First-principles data

| Compound | Symmetry | System | Theory | Remark | Result |
|---|---|---|---|---|---|
| rhombohedral GaInO4Zn | R3m | Be at the In position (Be_In), ordered model, charge -1, Be relaxed off the site, no free-carrier scattering, averaged over directions | HSE06 (partly with r2SCAN force constants) + T-matrix and Boltzmann transport | the same calculation in r2SCAN missed its lab check on dopants that give free carriers; the defect's scattering is probably a little low; the real, disordered material conducts heat much less well | phononic thermal conductivity at room temperature with 1 × 10¹⁷ defects per cubic centimeter 25.4 W/m-K; phonon thermal conductivity at room temperature and a defect density of 1 × 10¹⁸ cm⁻³ 25.3 W/m-K; lattice heat conductivity for 1 × 10¹⁹ defects per cubic centimeter at room temperature 24.7 W/m-K; lattice thermal conductivity at room temperature for a defect concentration of 1 × 10²⁰ cm⁻³ 20.9 W/m-K; k_L (300 K, defect conc. 1e21 cm⁻³) 12.0 W/m-K |
| non-crystalline In-Ga oxide of metal composition In:Ga = 3:1 | - | Ga atom (bonded to 4 O; 3.84 Å from the defect) at interstitial H (charge -1; as a hydroxyl; nearest metals In at 2.5 Å, In at 2.7 Å, In at 2.7 Å, In at 2.7 Å and In at 2.8 Å) | r²SCAN | not checked against measurements; a learned potential made the glass; it may ionize in a larger cell; metals trap two of the electrons, and in HSE06 such forms are almost never as stable as charge +1; without the cell's charged background, about 0.2 eV higher per unit of positive charge; with the core hole its sign may differ | ΔE_B(Ga 1s, initial state) with respect to the pristine-film Ga average 0.00 eV; ΔE_B(Ga 1s, initial state) with respect to the same site in the defect-free cell -0.03 eV |
| wurtzite-structure Zn0.67Mg0.33O with 8.33% of its cation sites occupied by Ca | - | stress-free, one quasi-random Zn28Mg16Ca4O48 cell | r2SCAN+rVV10 | the same calculation in HSE06 missed its lab check | calculated E_g (counting any defect levels) 2.20 eV |
| 4H-CSi | - | interstitial Ni (Ni_i), in its lowest form at each charge | DD-r2SCAN | not checked against measurements | diagonal component of the isotropic elastic dipole tensor, P_11 = P_22 = P_33 (charge state 0, positive for lattice expansion) 12.1 eV |
| F-loss channel forming GeI3⁻ in DEA to gaseous GeFI3 | - | - | PBE0-D3(BJ)//ωB97X-D3(BJ) | not checked against measurements | minimum energy thermochemically required for the reaction at 0 K 0.92 eV |
| 180° polarization domain wall on (10-10) in wurtzite-structure AgI | - | the zigzag inversion boundary IDB*, at +3% biaxial strain across the polar axis | r2SCAN+rVV10 | - | l_av(Ag), domain interior 2.845 Å; mean bond distance around Ag atoms at the domain wall 2.881 Å; average Ag bond length in the activated state for wall propagation 2.859 Å |
| gas-phase dissociation Mo(EtCp)(NO) → Mo(EtCp) + NO | - | - | r2SCAN-D4//ωB97X-D3(BJ) | not checked against measurements; a ground state's spin is unsure | bond dissociation energy (BDE) at 0 K 3.85 eV |
| tetragonal Hf0.5Zr0.5O2:In,Ta (P42/nmc, 3.12% In and 3.12% Ta relative to all cations) | - | stress-free, one quasi-random Hf15Zr15InTaO64 cell | r2SCAN+rVV10 | - | density 8.350 g cm⁻³ |
| chlorine-terminated m-HfO2(-111) with a Cl surface density of 9.2 nm⁻² | - | top Hf atom (originally bonded to 4 O and 3 Cl) carrying 1 TMEDA (TMEDA = tetramethylethylenediamine), 1.31 nm² cell | r2SCAN+rVV10 | includes the strain of a crowded layer | Bader charge of the Hf atom 2.48 e; total net charge on the ligands (Bader) 0.18 e; outward displacement Δz of the hafnium atom 4.80 Å; bond length from the Hf atom to its nearest bonded surface atom 2.50 Å; number of surface bonds retained by the Hf atom 1 |
| HCN* → CH* + N* on Si-terminated tetragonal MoSi2(112) with 16.9 preadsorbed Si atoms/nm² | - | 1.24 nm² cell | harmonic transition-state theory on RPBE//rev-vdW-DF2 | the surface itself rearranges; the layer rearranges into a lower form than its reference; the layer has a lower arrangement that the search missed; the barrier may be too high, as the path starts above the reactants' lowest state; counts from the reactant's rearranged layer; the top may be too high, as its layer is in a higher form than the reactant's | log10 of the forward rate coefficient in s⁻¹ at 200 °C -0.9; log10 of the forward rate coefficient in s⁻¹ at 300 °C 1.5; log10 of the forward rate coefficient in s⁻¹ at 400 °C 3.1; base-10 logarithm of the per-site reverse rate constant in s⁻¹ at 300 °C and unit coverages 0.3 |
| amorphous mixed oxide of indium, gallium and zinc in the atomic proportions 5:1:3 | - | O atom (bonded to 3 In; 2.97 Å from the defect) at an O vacancy (charge 0; the missing O was bonded to 2 In and 2 Zn; nearest metals Zn at 1.7 Å, Zn at 1.8 Å, In at 2.4 Å, In at 2.7 Å and Zn at 2.7 Å) | HSE06 on r2SCAN geometries | such values missed their lab check; a learned potential made the glass | ¹⁷O quadrupole coupling C_Q (eQV_zz/h) 5.65 MHz |
| oxidation of the Ge–Si bond in the SiGe cluster model GeH2(SiH3)-SiH3 by HO2⁻ in water | - | 2 further explicit waters, etchant at 1 mol/L, multistep oxidation | ωB97M-V/SMD//B3LYP-D4 | this method missed its lab check; the vibrations don't confirm a saddle | first transition-state free energy referenced to the reactants at infinite separation (silicon–oxygen bond formation, 25 °C) 33.0 kJ/mol |
| amorphous mixed oxide of indium, gallium and zinc in the atomic proportions 1:3:2 | - | O atom (bonded to 2 In and 1 Ga; 3.69 Å from the defect) at an O vacancy (charge 0; the missing O was bonded to 2 Ga and 1 Zn; nearest metals Ga at 1.6 Å, Ga at 1.7 Å, Zn at 1.8 Å, Ga at 3.7 Å and Zn at 3.9 Å) | r²SCAN | not checked against measurements; a learned potential made the glass; with the core hole its sign may differ | ΔE_B(O 1s, initial state) with respect to the pristine-film O average -0.84 eV; ΔE_B(O 1s, initial state) with respect to the same site in the defect-free cell 0.06 eV |
| tetragonal P42/nmc ZrO2 with Ge substituting 12.5% of the cations | - | stress-free, one quasi-random Zr28Ge4O64 cell | r2SCAN+rVV10 | the tetragonal cell is distorted, and is tetragonal only on average | average transverse effective charge Z*_T of Ge 4.20 e; average transverse effective charge Z*_T of Zr 5.38 e; average transverse effective charge Z*_T of O -2.62 e |
| TS2 for aqueous Si–N hydrolysis of Si(NH2)3-N(CH3)SiH3 (SiCN cluster model) by H2O | - | 3 further explicit waters, in pure water, associative path; at this point: H transfer | ωB97M-V/SMD//B3LYP-D4 | - | Si(central)–N(leaving) Wiberg index 0.50; IAO charge on the central Si atom 1.71 e; IAO charge on the leaving N -0.87 e |
| Ni migration along the Σ5 (310)[001] symmetric tilt grain boundary in fcc Al | - | - | PBEsol | the same calculation in r2SCAN missed its lab check | E_m of the Ni–vacancy complex on Al sites, ∥ [001] 0.98 eV; E_m of the Ni–vacancy complex on Al sites, ∥ [1-30] 1.14 eV; migration energy of the Ni interstitial or interstitialcy along [001] 0.92 eV; migration energy of the Ni interstitial or interstitialcy along [1-30] 1.50 eV |